Computed values

formula  case  method  remark  core-level Hf 4f7/2 binding-energy shift (relative to the substrate's own line) [eV]
aminated m-HfO₂(001) (3.8 μ-NH₂ nm⁻², 3.8 μ-OH nm⁻²)  surface Hf atom (bonded to 5 O and N, and to Cl of the adsorbate; 1.3 Å below the adsorbate-free surface's top heavy atom; one of 2 alike) beside intact adsorbed HfCl4, adsorbed at a surface density of 0.95 × 10¹⁴ per cm²  PBEsol ΔSCF on r2SCAN+rVV10 geometries  its lab check passed, but had no case like this; the surface is metastable, as it has a lower form; less sure for a transition metal in a compound  -0.22